DFT results

Within CCSD(T)//ωB97X-D3(BJ), the gas-phase dissociative electron attachment e⁻ + TiMeCl → TiMe + Cl⁻ (remark: not checked against measurements) is found to have a thermodynamic threshold (T = 0 K) of 1.55 eV.

the gas-phase ion-pair formation e⁻ + nHexNH2 → CH3CH2CH2CH2CH2CH2NH⁺ (rearranged) + H⁻ + e⁻ (parent molecule: hexylamine) was studied in CCSD(T)//ωB97X-D3(BJ) (remark: not checked against measurements), where its thermodynamic threshold (T = 0 K) equals 8.66 eV.

Within B2GP-PLYP-D3(BJ)//ωB97X-D3(BJ), the gas-phase ion-pair formation e⁻ + AlMe(NHMe) → AlMe⁺ + NHMe⁻ + e⁻ (remark: not checked against measurements) is found to have a thermodynamic threshold (T = 0 K) of 10.02 eV.

the gas-phase dissociative electron attachment e⁻ + SiCl2(NEt2) → SiCl(NEt2)⁻ + Cl was studied in ωB97M-V//ωB97X-D3(BJ) (remark: not checked against measurements), where its thermodynamic threshold (T = 0 K) equals 2.47 eV.

the gas-phase dissociative electron attachment e⁻ + InMe2(OtBu) → InMe(OtBu)⁻ + CH3 was studied in ωB97M-V//ωB97X-D3(BJ) (remark: not checked against measurements), where its thermodynamic threshold (T = 0 K) equals 0.90 eV.

the gas-phase dissociative ionization e⁻ + ZrCl2(OMe) → ZrCl(OMe) + Cl⁺ + 2 e⁻ was studied in B2GP-PLYP-D3(BJ)//ωB97X-D3(BJ) (remark: not checked against measurements; a ground state's spin is unsure), where its thermodynamic threshold (T = 0 K) equals 18.30 eV.

Within ωB97M-V//ωB97X-D3(BJ), the gas-phase dissociative ionization e⁻ + CuCl(thf) → CuCl + THF⁺ + 2 e⁻ (thf: tetrahydrofuran) (remark: not checked against measurements) is found to have a thermodynamic threshold (T = 0 K) of 10.62 eV.

the gas-phase ion-pair formation e⁻ + TaO(NH2)3 → Ta(NH2)3⁺ + O⁻ + e⁻ was studied in CCSD(T)//ωB97X-D3(BJ) (remark: not checked against measurements), where its thermodynamic threshold (T = 0 K) equals 12.68 eV.

F⁻ production by DEA to gas-phase MoSF with MoS as the neutral fragment was studied in B2GP-PLYP-D3(BJ)//ωB97X-D3(BJ) (remark: not checked against measurements), where its thermodynamic threshold (T = 0 K) equals 2.38 eV.

Within B2GP-PLYP-D3(BJ)//ωB97X-D3(BJ), the gas-phase dissociative ionization e⁻ + AcOtBu → CH3C(O)OC(CH3)2 + CH3⁺ + 2 e⁻ (parent molecule: tert-butyl acetate) (remark: this method's mean absolute error is over its lab check's limit) is found to have a thermodynamic threshold (T = 0 K) of 13.41 eV.

the gas-phase dissociative electron attachment e⁻ + InHFCl → InFCl + H⁻ was studied in B2GP-PLYP-D3(BJ)//ωB97X-D3(BJ) (remark: not checked against measurements), where its thermodynamic threshold (T = 0 K) equals 2.27 eV.

Within PBE0-D3(BJ)//ωB97X-D3(BJ), the gas-phase dissociative ionization e⁻ + Hf(OEt)4 → Hf(OEt)3 + OEt⁺ (rearranged) + 2 e⁻ (remark: not checked against measurements) is found to have a thermodynamic threshold (T = 0 K) of 11.26 eV.

the gas-phase dissociative ionization e⁻ + P(iPr)Cl2 → P(iPr)Cl⁺ + Cl + 2 e⁻ was studied in r2SCAN-D4//ωB97X-D3(BJ) (remark: not checked against measurements), where its thermodynamic threshold (T = 0 K) equals 11.34 eV.

the gas-phase reaction e + SbBr2(NH2) → SbBr(NH2) + Br⁺ + 2e was studied in CCSD(T)//ωB97X-D3(BJ) (remark: not checked against measurements), where its thermodynamic threshold (T = 0 K) equals 14.53 eV.

Within B2GP-PLYP-D3(BJ)//ωB97X-D3(BJ), the reaction FeOF2(g) + e⁻ → FeF2⁺(g) + O(g) + 2e⁻ (remark: not checked against measurements; the double hybrid and the other functionals disagree; spin-contaminated; an electronic state is unsure) is found to have a thermodynamic threshold (T = 0 K) of 11.84 eV.

the gas-phase dissociative ionization e⁻ + InEtCl2 → InCl2⁺ + C2H5 + 2 e⁻ was studied in r2SCAN-D4//ωB97X-D3(BJ) (remark: not checked against measurements), where its thermodynamic threshold (T = 0 K) equals 10.44 eV.